Compound  Method  Result
TaNi$_{2}$/Ga$_{2}$AsSb(001) Schottky contact  DFT (r2SCAN)  interfacial energy 0.76 J/m^2
F$\bar{4}$3m AlP(110)/P$\bar{4}$m2 AlGaAs$_{2}$(112) [zincblende (110)] stack, fit 2  r²SCAN+rVV10  work of separation (WoS) 2.04 J/m^2; minimum distance across the interface 2.38 Å; interfacial dipole shift 0.00 eV